Simulation summary

When CH$_3$CHCH$_2$ adsorbate on NiAl(100), Al-terminated is calculated with RPBE//rev-vdW-DF2 (remark: the same calculation in rev-vdW-DF2 missed its lab check), the chemisorption or physisorption energy (negative if bound) is -1.00 eV and the ΔE$_{form}$ (ref. CH$_4$(g) and H$_2$(g)) is 2.04 eV.
We ran rev-vdW-DF2//r²SCAN+rVV10 on Mo(CO)6 on hydroxyl-covered wurtzite ZnO(0001), bridging OH density 5.6 nm⁻² (undissociated, 0.92 molecules/nm²) (remark: not checked against measurements; the slab has an unscreened polarization field; a bond of the surface opens) and found that its E$_{slab}$+ads − E$_{slab}$ − E$_{ads}$,free is -1.15 eV.
We ran r²SCAN+rVV10 on SiMe3Cl adsorbed on fluorinated α-Al2O3(0001), with 5.1 terminal F and 5.1 bridging F per nm² (coverage 0.73 per nm², intact) (remark: not checked against measurements) and found that its E$_{slab}$+ads − E$_{slab}$ − E$_{ads}$,free is -0.85 eV.
When AlCl3* on Al/Ir-terminated IrAl(110) precovered with 3.9 Al*/nm² (A = 1.02 nm²) is calculated with rev-vdW-DF2 (remark: this method missed its lab check on clean surfaces; it may split as it lands), the chemisorption or physisorption energy (negative if bound) is -2.10 eV and the ΔE$_{ads}$ relative to the clean surface (positive = weaker adsorption) is -0.02 eV.
When SiMe4 adsorbed on a free monolayer of WS2 (coverage 0.72 per nm², intact) is calculated with RPBE-D3//r²SCAN+rVV10 (remark: not checked against measurements), the E$_{slab}$+ads − E$_{slab}$ − E$_{ads}$,free is -0.44 eV.
We ran rev-vdW-DF2 on SiH$_3$CH$_3$ on the Si-terminated (112) surface of tetragonal MoSi$_2$ bearing 1.8 C$_6$H$_6$ species per nm² (1.65 nm² cell) (remark: this method missed its lab check on clean surfaces) and found that its chemisorption or physisorption energy (negative if bound) is -0.42 eV.
We ran optB88-vdW//rev-vdW-DF2 on atomic Cl adsorbed on Si-terminated TaSi2(10-12) precovered with 9.2 Cl per nm² (1.53 nm² cell) (remark: the same calculation in rev-vdW-DF2 missed its lab check on clean surfaces; the surface itself rearranges; the layer rearranges into a higher form than its reference, and a lower one may exist; an adsorbed state may be short-lived; the layer has a lower arrangement that the search missed; may include a further rebuilding of the surface; the layer is metastable) and found that its chemisorption or physisorption energy (negative if bound) is -2.48 eV and its ΔE$_{ads}$ relative to the clean surface (positive = weaker adsorption) is 1.08 eV.
We ran r²SCAN+rVV10//rev-vdW-DF2 on HCN adsorbed on Si-terminated Mo3Si(110) precovered with 11.8 N per nm² (1.35 nm² cell) (remark: the same calculation in rev-vdW-DF2 missed its lab check on clean surfaces; the surface itself rearranges; the layer rearranges into a higher form than its reference, and a lower one may exist; the layer has a lower arrangement that the search missed; may include a further rebuilding of the surface) and found that its chemisorption or physisorption energy (negative if bound) is -2.09 eV and its ΔE$_{ads}$ relative to the clean surface (positive = weaker adsorption) is -0.50 eV.
We ran RPBE-D3//r²SCAN+rVV10 on SiMe3(NMe2) adsorbed on α-cristobalite SiO2(101) with 4.9 Cl per nm² (coverage 0.61 per nm², intact) (remark: not checked against measurements) and found that its E$_{slab}$+ads − E$_{slab}$ − E$_{ads}$,free is -0.40 eV.
We ran rev-vdW-DF2//r²SCAN+rVV10 on CF$_4$ adsorbed on single-layer WSe$_2$ without a substrate (coverage 0.66 per nm², intact) (remark: not checked against measurements) and found that its E$_{slab}$+ads − E$_{slab}$ − E$_{ads}$,free is -0.14 eV.
We ran ωB97M-V//r²SCAN+rVV10 on adsorbed H$_2$O$_2$ on clean GaN(10$\bar{1}$0) (coverage 1.01 per nm², intact) (remark: not checked against measurements; at best metastable, as a reacted form is lower in r2SCAN+rVV10) and found that its E$_{slab}$+ads − E$_{slab}$ − E$_{ads}$,free is -1.35 eV.
When SiH3N(CH3)2 adsorbed on Ru/Si-terminated CsCl-type RuSi(110) precovered with 2.1 tmm per nm² (0.97 nm² cell, tmm: trimethylenemethane) is calculated with rev-vdW-DF2 (remark: this method missed its lab check on clean surfaces; an adsorbed state may be short-lived; it may split as it lands), the chemisorption or physisorption energy (negative if bound) is -1.85 eV and the ΔE$_{ads}$ relative to the clean surface (positive = weaker adsorption) is 0.26 eV.
We ran r²SCAN+rVV10//rev-vdW-DF2 on HI adsorbed on Si-terminated NbSi2(10-12) precovered with 7.8 F per nm² (1.53 nm² cell) (remark: the same calculation in rev-vdW-DF2 missed its lab check on clean surfaces; the surface itself rearranges; the layer rearranges into a lower form than its reference) and found that its chemisorption or physisorption energy (negative if bound) is -0.59 eV and its ΔE$_{ads}$ relative to the clean surface (positive = weaker adsorption) is -0.20 eV.
We ran optB88-vdW//rev-vdW-DF2 on MoO2(acac)2 adsorbed on Mo(110) precovered with 1.7 acac per nm² (1.75 nm² cell, acac: acetylacetonate) (remark: the same calculation in rev-vdW-DF2 missed its lab check on clean surfaces; the search may have missed a lower arrangement of the layer) and found that its chemisorption or physisorption energy (negative if bound) is -5.56 eV.
When Hf(NMe2)4 adsorbed on 4H-SiC(000-1), with one H on each top C atom (coverage 1.02 per nm², intact) is calculated with RPBE-D3//r²SCAN+rVV10 (remark: not checked against measurements), the E$_{slab}$+ads − E$_{slab}$ − E$_{ads}$,free is -0.84 eV.
We ran r²SCAN+rVV10//rev-vdW-DF2 on H$_2$ on Al-precovered (17.2 nm⁻²), Al-terminated Al$_3$Ta(110) (1.4 nm² cell) (remark: the same calculation in rev-vdW-DF2 missed its lab check on clean surfaces; a stray imaginary mode, so a lower structure may lie near) and found that its chemisorption or physisorption energy (negative if bound) is -0.03 eV and its ΔE$_{ads}$ relative to the clean surface (positive = weaker adsorption) is 0.02 eV.